Within optB88-vdW, the (001) facet of GaKSe₂ (#15) (21.4 Å thick film) is found to have a computed Eg^dir of 2.481 eV. Within r2SCAN+SOC, the (11-20) facet of CuAuY₂Si₂ (#187) (4.2 Å thick film) is found to have a computed Eg^dir of 0.444 eV. Within HSE06, the (100) facet of Al₄GaP₄As (#44) (3.9 Å thick film) is found to have a computed Eg^dir of 2.951 eV. Within HISS, the (010) surface of Cd4HgS4Se (Imm2) (4.2 Å film) is found to have a computed Eg^dir of 2.842 eV. Within r2SCAN, the (110) surface of rutile TiO2 (P42/mnm) (13.0 Å film) is found to have a computed Eg^dir of 2.465 eV. As measured, bulk TiO2 (rutile, P42/mnm) has a smallest direct gap of 3.2 eV. Within rVV10, the (001) facet of RuSeTe (#198) (12.3 Å thick film) is found to have a computed Eg^dir of 0.701 eV. Within HSE06, the (010) facet of Cu₂ThBa₂Se₅ (#12) (8.4 Å thick film) is found to have a computed Eg^dir of 2.007 eV. Within HSE06, the (100) facet of VNbO₅ (#129) (13.5 Å thick film) is found to have a computed Eg^dir of 3.456 eV. Within r2SCAN, the (010) surface of Cs2PbSn2Te4 (C2/m) (8.8 Å film) is found to have a computed Eg^dir of 1.163 eV. Within HSE12s, UB2O6 (C2/c) is found to have a computed Eg^dir of 5.418 eV. Within HSE06, the (11-20) surface of InGa2AlO6 (R-3) (5.2 Å film) is found to have a computed Eg^dir of 3.730 eV. The (100) facet of KHI₂ (#140) (3.9 Å thick film) was studied in HSE06, where its computed Eg^dir equals 5.005 eV. The (100) surface of Li2BaGeO4 (I-42m) (10.8 Å film) was studied in HSE06, where its computed Eg^dir equals 4.541 eV. The (001) facet of rock-salt KBr (#225) (16.4 Å thick film) was studied in mTASK (remark: doubtful: the result may have an error that comes from the set-up or the analysis), where its computed Eg^dir equals 6.511 eV. Measurements on bulk KBr (rock salt, Fm-3m) find a band gap of 7.4 eV (mostly low-temperature values). Within HSE06+D3, a 2D slab of Re₂STe₃ (#2) (number of layers: 2) is found to have a computed Eg^dir of 1.640 eV and a direction-averaged hole mass mh (harmonic mean) of 1.102 m_0. Within PBEsol, the (111) facet of vacancy-ordered double perovskite Cs₂TeBr₆ (6.3 Å thick film) is found to have a computed Eg^dir of 2.441 eV. Within r2SCAN, the (110) facet of Au₂KRb (#38) (10.0 Å thick film) is found to have a computed Eg^dir of 0.811 eV. The (110) facet of Mg₃BN₃ (#123) (4.4 Å thick film) was studied in PBEsol, where its computed Eg^dir equals 1.339 eV. The (100) facet of AgK₄Cl₅ (#79) (14.3 Å thick film) was studied in PBEsol+D3(BJ), where its computed Eg^dir equals 3.021 eV. Within TM, a 2D slab of PtSn₃S₈ (#166) (1-layer-thick film) is found to have a computed Eg^dir of 1.868 eV. Within HISS, the (100) surface of Ag2GeS2Te (Imm2) (8.3 Å film) is found to have a computed Eg^dir of 2.283 eV. Within PBEsol, Ga₄BP₅ (#160) is found to have a computed Eg^dir of 0.675 eV. Within HISS, In₂AgSbTe₂ (#36) is found to have a computed Eg^dir of 0.714 eV. Within HSE06, MgZnS2 (Pmc21) is found to have a computed Eg^dir of 3.877 eV.